Calculations on the reaction [C4H9S]* + HfCp(NMe2)3 → NMe2* + [C4H9S]Hf(C5H5)(NMe2)2 (HfCp(NMe2)3 = (cyclopentadienyl)tris(dimethylamido)hafnium) at a full inhibitor layer of butanethiol (bound by BuSH + OH* → C4H9S* + H2O; 3.3 per nm²) on amorphous HfO$_2$ with 6.7×10¹⁴ OH/cm² (1.19 nm² supercell) with optB88-vdW//r2SCAN+rVV10 (remark: not checked against measurements; one patch of a glass that a learned potential made) yield a reaction energy (from the separated reactants to the adsorbed products) of -0.58 eV and a reaction energy (from the separated reactants to the separated products) of 0.08 eV.
With r²SCAN, we obtain for palladium on the zirconium site (Pd$_\text{Zr}$) in monoclinic ZrO$_2$ [P2$_1$/c] (charge -2, atom: O with 1 Pd at 1.97 Å and 2 Zr at 2.00 to 2.15 Å, 2.0 Å from the defect) a Bader charge of O (ground state) of -1.16 e and a change in the Bader charge of O (from the perfect crystal) of 0.14 e.